{"compound": "rhombohedral BiScBa2O6", "space_group": "No. 148", "method": "HSEsol", "calculated maximum gap around the Fermi energy [eV]": 3.419, "calculated energy gap between occupied and unoccupied states [eV]": 3.419}